- SnPtSe4 (P-3m1), neutral Sn_i center, relative to the pure elements, supercell of 24 atoms: PBE+D3(BJ) formation energy E_f 1.13 eV
- LiTi3S6 (P-3m1), neutral Li_Ti center (site 2 of 2), relative to the pure elements, supercell of 30 atoms: PBE+D3(BJ) formation energy E_f 2.65 eV
- calcium cyanamide (R-3m), neutral C_N center, relative to the pure elements, supercell of 32 atoms: GGA-PBE formation energy E_f 3.79 eV
- silicon dioxide (P1), neutral V_O center (site 1 of 8), 24-atom supercell, Si-rich conditions: GGA-PBEsol formation energy E_f 1.34 eV